PBEsol on rescaled r2SCAN geometries gives cleavage along a (111) plane doped with Zn at Ir sites in Ir [Fm-3m] (1 Zn per 4 primitive in-plane unit cells (planar density 3.91 × 10¹⁴ cm⁻²), electrically neutral cell, fracture plane between layers initially 2.22 Å apart) (remark: the same calculation in r2SCAN missed its lab check) a change in relaxed work of separation per Zn atom (bulk-to-surface segregation energy, negative if embrittling) of -0.34 eV and a relative change in relaxed W_sep vs. the pure crystal of -4.1 %.

PW6B95-D3(BJ)//ωB97X-D3(BJ) predicts that the gas-phase ligand exchange WOF4 + AlI3 → WOF3I + AlFI2 (remark: not checked against measurements) has a ΔrH(298 K) of 2.7 kJ/mol.

HSE06+D3(BJ)//r2SCAN+rVV10 gives a supported Co_2 cluster on bare m-WO3(001) (lowest-energy structure found, unreacted with the surface) (remark: the same calculation in r2SCAN+rVV10 missed its lab check; may include a change of the surface itself; an atom lies within the surface) an energy gain per atom on clustering of isolated adatoms (positive if clustering is favorable) of -0.77 eV and an E_(N−1) + E1 − EN (adsorbed clusters and isolated adatom) of -1.53 eV.

r2SCAN predicts that S replacing Si at the (114)[1-10] STGB in C11b WSi2 (solute swapped for a Si atom 0.2 Å from the plane of the boundary, one per 0.82 nm² of boundary area) (remark: not checked against measurements) has a segregation energy E_seg (zero: solute substituting in bulk WSi2, negative: bound) of -1.43 eV.

RPBE//r2SCAN+rVV10 gives the etch step (*As)2(*AsF)GaF → the surface without it + GaF(g) (GaF leaving; once the site has reacted with 1 F2) on clean (110) facet of GaAs (periodic slab with a lateral area of 1.35 nm²) (remark: not checked against measurements; a spin crossing wasn't calculated; a structure isn't fully relaxed; it's only for a move to another site; the saddle may be that of another motion) a reaction barrier height of 2.05 eV and a backward activation energy Ea,b (adsorbed products as reference) of 1.09 eV.

RPBE on r2SCAN geometries gives vacancy-mediated magnesium diffusion in Ru2Al3 [I4/mmm] (substituting for Al, as a complex with a vacant Al site) (remark: not checked against measurements) a binding energy of the solute–vacancy pair (positive values mean binding) of 0.14 eV.

HSE06 gives substitutional arsenic on the silicon site neighboring substitutional boron on the carbon site in 4H-SiC (4H polytype, charge +1, spin 1/2, on the quasi-cubic site of C and the quasi-cubic site of Si, about C1 symmetry, nucleus: As with 3 C at 1.93 Å and 1 B at 1.94 Å, part of the defect, 1.94 Å from the atom with the most spin) (remark: probably depends on the cell's size) an eQV_zz/h at the ⁷⁵As nucleus of -104 MHz, a η of 0.07, a N↑ − N↓ in the atom's Voronoi cell of -0.001 electrons, a s-orbital spin population in the atom's PAW sphere of -0.002 electrons, a site-projected net spin of p character (PAW sphere) of -0.008 electrons and a d-orbital spin population in the atom's PAW sphere of 0.006 electrons.

r2SCAN ΔSCF on r2SCAN+rVV10 geometries predicts that an O atom (in C2H5O; bonded to C, and to Y of the surface; accepting 2 H bonds from O) of reacted EtOH (split into C2H5O (on Y) and H (on O)) on hydroxylated (111) surface of bixbyite-type Y2O3 with a bridging OH coverage of 3.1 nm⁻² (at a coverage of 0.52/nm²) (remark: its lab check passed, but had no case like this; other products may be lower) has a BE(O 1s) relative to E_vac of the surface prior to adsorption (single-line experimental calibration) of 534.11 eV, an O 1s BE shift from the substrate signal of 1.22 eV, a ΔBE_initial(O 1s) vs. substrate peak of 0.20 eV and a final-state relaxation term in BE(O 1s) − BE(substrate O 1s) of 1.02 eV.

rev-vdW-DF2 on r2SCAN+rVV10 geometries gives a single H atom with free-standing divacancy-containing graphene (saddle-point configuration for penetration) (remark: the spin state depends on the k-mesh) a net spin moment of 0.00 Bohr magnetons.

HSE06 gives a Si dangling bond (backed by one Ge, one O and one Si) near the interface of HfO2/SiO2 on Si0.5Ge0.5(001) strained to Si (0.4 Å into the Si0.5Ge0.5 from interface 4, the lower (001) face of Si0.5Ge0.5 against SiO2, total charge 0, reaction: among the atoms of Si• + HF, a step that breaks Hf-F and forms Si-F) (remark: one path at one site in one model; a more direct path may be much lower; not checked against measurements) a saddle-point energy relative to the neutral dangling bond and HF at infinite separation of -0.21 eV.

r2SCAN gives an O atom (bonded to 3 In; 3.18 Å from the defect) at an O vacancy (charge 0; the missing O was bonded to 4 In; nearest metals In at 1.8 Å, In at 1.9 Å, In at 2.2 Å, In at 2.9 Å and In at 3.5 Å) in amorphous-phase In2O3 (remark: such values missed their lab check; a learned potential made the glass; it may ionize in a larger cell) an oxygen-17 quadrupolar coupling C_Q of 5.44 MHz and a quadrupole asymmetry parameter η of 0.15.

optB88-vdW//rev-vdW-DF2 predicts that Sc(N(CH3)2)3 adsorbed on Al/Sc-terminated Al3Sc(111) precovered with 5.4 C2H5 per nm² (simulation cell of 2.03 nm² in the surface plane) (remark: the same calculation in rev-vdW-DF2 missed its lab check on clean surfaces) has an adsorption energy (negative values indicate binding) of -1.20 eV.